DFT results

r2SCAN meta-GGA predicts that a substitutional Ru impurity at the In site (RuIn) in cubic In₂O₃ (S6-symmetric In site, charge +2, 3 unpaired electrons) has a Ru displacement from the ideal lattice site of 0.00 angstrom.